formula, symmetry, system, measured, functional, remark, result
ordered AlP0.6As0.4, R3m, -, -, MACE-MPA-0 (machine-learned potential), -, shear modulus (Hill average) 40.01 GPa; Young's modulus (Hill average) 104.6 GPa; elastic constant C11 152.8 GPa; elastic constant C12 63.72 GPa; elastic constant C13 53.92 GPa; elastic constant C33 166.6 GPa
Mg3H4O5, P-3m1, -, -, PBEsol+D3, -, hole mass (harmonic mean over directions) 1.176 m_e
ordered Ga0.5Al0.5As0.5P1.5, P3m1, -, -, GGA-PBEsol, -, density 3.543 g/cm³; mean distance to the nearest neighbour 2.351 Å; lattice constant a 4.105 Å; lattice constant c 8.499 Å; mean distance from the As site to its 4 nearest neighbours 2.364 Å
HfCd2GeO6, R3, -, -, PET-MAD-S 1.6 (machine-learned potential), without LO-TO splitting, highest zone-center phonon frequency 679 cm-1
intermetallic LuYHg6, R-3m, -, -, MACE-MPA-0 (machine-learned potential), -, elastic constant C44 9.03 GPa; Poisson's ratio (Hill average) 0.411; longitudinal speed of sound in a polycrystal 2.336 km/s; transverse speed of sound in a polycrystal 0.907 km/s; elastic Debye temperature 107.0 K
ordered AlSb0.75P0.25, P-43m, -, -, PET-OMAD-S (machine-learned potential), -, lowest optical phonon at the zone centre (negative if imaginary) 67.27 cm⁻¹
SiC, P63/mmc, -, "SiC (6H, P63mc): density 3.217 g/cm³ (X-ray)", rev-vdW-DF2, -, density 2.289 g/cm³; mean distance to the nearest neighbour 1.788 Å; lattice constant a 3.097 Å; lattice constant c 7.006 Å; mean distance from the Si site to its 3 nearest neighbours 1.788 Å
B1 cesium fluoride, -, +2% biaxial strain in the (001) plane, -, r²SCAN, -, "energy relative to the unstrained cell 2.909 meV/atom; mean in-plane stress, positive in tension 1.011 GPa"
ordered MgS0.5Se0.375Te0.125, P3m1, "+2.25% biaxial strain in the (0001) plane, other dimensions held", -, HSE06@PBE, -, calculated smallest direct gap 2.015 eV
ordered CdSe0.5Te0.5, Cm, -, -, r²SCAN, -, volume 25.9 Å³/atom
BiTiO3 (bismuth titanium oxide), R3m, -, -, r²SCAN, -, calculated band gap 0.00 eV
GaAlP2, R3m, -3% uniaxial strain along [1-100], -, PET-OMAD-S (machine-learned potential), -, volume 20.0 Å³/atom
HfSi5C5Sn, P3m1, -, -, GGA-PBE, -, density of states within about 0.4 eV of the Fermi level 0.155 states/eV per atom
germania, I4/m, -, -, rigid-ion Morse (force field), doubtful: it includes the strain energy of another functional's geometry, energy relative to the rutile structure 297.2 meV/atom
D022 niobium trialuminide, -, -, -, GGA-PBE, -, density of states within about 0.2 eV of the Fermi level 0.133 states/eV per atom
Sn2S3Se, P3m1, -, -, r2SCAN+rVV10, -, calculated band gap 0.85 eV